Crystal & Space group & Case & Functional & Remark & Result \\
\hline
WF6/hydroxylated α-Al2O3(0001), bridging OH density 15.3 nm⁻² & - & coverage 0.73 per nm², intact & r²SCAN+rVV10 & not checked against measurements; a bond of the surface opens & binding energy to the surface (negative if bound) -0.89 eV \\
the reaction RhH(CO)4(g) + 2 O2(g) → Rh(s) + 4 CO2(g) + 1/2 H2(g) & - & - & ωB97M-V with measured sublimation enthalpies & this method missed its lab check & ΔH_rxn(298 K) -10.93 eV \\
YMgIn & P-62m & r2SCAN structure & PBEsol + Boltzmann transport with a constant mean free path & the same calculation in r2SCAN missed its lab check; the mean Hall coefficient's sign depends on the scattering that is assumed; so anisotropic that a polycrystal's value can lie far from the mean & low-field Hall coefficient R0 for H ∥ a at T = 295 K -42.5 ×10⁻¹⁰ m³/C; low-field ordinary Hall coefficient RH at 295 K for B ∥ c 17.0 ×10⁻¹⁰ m³/C; direction-averaged ordinary low-field Hall coefficient RH at 295 K (negative for electrons) -22.7 ×10⁻¹⁰ m³/C \\
the gas-phase dissociative electron attachment e⁻ + Nb(NtBu)(OH)3 → Nb(OH)3 + NtBu⁻ & - & - & B2GP-PLYP-D3(BJ)//ωB97X-D3(BJ) & not checked against measurements; a ground state's spin is unsure & thermodynamic threshold (T = 0 K) 5.76 eV \\
bare Mo(110) & - & reaction MoCp2H2 → C10H11Mo* + H* (by C-H scission; MoCp2H2 = bis(cyclopentadienyl)dihydridomolybdenum) at a full inhibitor layer of acetylacetone (enol) (bound by Hacac → C5H7O2* + ½ H2; 3.3 per nm²), 1.54 nm² cell & optB88-vdW//r²SCAN+rVV10 & not checked against measurements; a product has no bond to the surface, and might desorb & reaction energy to the adsorbed products, relative to the separated reactants 1.22 eV \\
hydroxyl-terminated monoclinic HfO2(001) with 7.6 bridging OH/nm², loaded with 7.6 HF/nm² & - & 1.05 nm² cell & r²SCAN+rVV10 & a rebuilt layer, which a real surface needn't reach; from a provisional projection & average F–Hf ICOHP of added F bonded to 2 Hf -4.29 eV; average F–Hf ICOBI of added F atoms coordinated to 2 Hf 0.42 \\
a-InGaZnO4 & - & Ga atom (bonded to 4 O; 3.51 Å from the defect) at an O vacancy holding one H (charge -1; as H on metal; the missing O was bonded to 2 In, 1 Ga and 1 Zn; nearest metals In at 1.6 Å, In at 2.0 Å, Zn at 2.2 Å, Ga at 3.3 Å and Ga at 3.4 Å) & r2SCAN & such values missed their lab check; a learned potential made the glass; metals trap two of the electrons, and in HSE06 such forms are almost never as stable as charge +1 & ⁷¹Ga C_Q -10.8 MHz; asymmetry parameter η of the electric field gradient tensor 0.84 \\
gas-phase dissociation Ru(Me-amd)2(CO) → Ru(Me-amd)(CO) + Me-amd & - & Me-amd: N,N'-dimethylacetamidinato & B2GP-PLYP-D3(BJ)//ωB97X-D3(BJ) & not checked against measurements & bond strength (BDE, 0 K) 3.84 eV \\
gas-phase dissociative ionization e⁻ + ZnEt(NCO) → ZnEt + NCO⁺ + 2 e⁻ & - & - & PBE0-D3(BJ)//ωB97X-D3(BJ) & not checked against measurements & thermodynamic threshold (T = 0 K) 16.19 eV \\
gas-phase reaction BEt3 + H2O → BEt2(OH) + C2H6 & - & - & CCSD(T)//PBE0-D3(BJ) & not checked against measurements; the barrier from the reactants' complex may be much higher & ΔH‡ (298 K), one step, relative to separated reactants 88.5 kJ/mol \\
a-SiO2 with an OH site density of 4.1 sites/nm² & - & bis(ethylcyclopentadienyl)ruthenium adsorbed on a full inhibitor layer of (3-aminopropyl)triethoxysilane (bound by APTES + H* → SiC7H18NO2* + C2H6O; 1.4 per nm²), 1.45 nm² cell & HSE06-D3(BJ)//r²SCAN+rVV10 & not checked against measurements; one patch of a glass that a learned potential made; the slab has a lower form & molecular adsorption energy (negative if bound) -0.89 eV \\
reaction Al(CH3CH(CH2)CH3)(Me-amd)* → Al(Me-amd)* + CH3CH(CH2)CH3* on Al-terminated θ-CuAl2(001) & - & Me-amd: N,N'-dimethylacetamidinate & r²SCAN+rVV10//rev-vdW-DF2 & this method puts whole depositions too far uphill & ΔE_rxn (species adsorbed separately) 0.61 eV \\